According to DFT-PBE, Cr2PtZn (P4/mmm) has a cell volume per atom of 14.1 Å^3/atom. According to HSEsol, Rb2AgGaBr6 (Fm-3m) has a cell volume per atom of 29.9 Å^3/atom.